First-principles data

[HSE06] monoclinic ZrO2 [P21/c], Cl on O's site next to F on O's site, charge +1, spin 1/2, on the O site with 3 Zr at a mean 2.09 Å and the O site with 3 Zr at a mean 2.09 Å, about C1 symmetry, nucleus: Zr with 7 O at 2.05 to 2.28 Å, 3.18 Å from the atom with the most spin (remark: not checked against measurements): ⁹¹Zr quadrupole coupling constant C_Q = -10.1 MHz, η_Q = 0.10
[HSE06] HZO (HfZrO4) [Pc, monoclinic], Ga_{Hf}-C_{O} pair, polar orthorhombic phase, Hf and Zr in alternate (001) planes, charge 0, spin 1/2, on the O site with 2 Hf and 1 Zr at a mean 2.11 Å, about C1 symmetry, nucleus: Zr with 7 O at 2.03 to 2.83 Å and 1 C at 2.31 Å, 2.31 Å from the atom with the most spin (remark: this charge is never the stable one): ⁹¹Zr quadrupole coupling constant C_Q = 23.5 MHz, η_Q = 0.23, spin density integrated over the atom's Voronoi cell = -0.002 electrons, net s-electron spin within the atom's projector augmented-wave sphere = -0.002 electrons, d-orbital spin population in the atom's PAW sphere = -0.004 electrons, f component of the site's PAW-sphere spin magnetisation = 0.001 electrons